Simulation summary

compound, case, functional, remark, forward barrier [eV]
SiO2 on (001) silicon, "Si dangling bond (backed by three Si, a model of the Pb1 centre) near the interface, 0.6 Å into the Si from interface 2, total charge 0, reaction: Si-H + HF → Si-F + H2", RPBE, one path at one site in one model; not checked against measurements, 1.39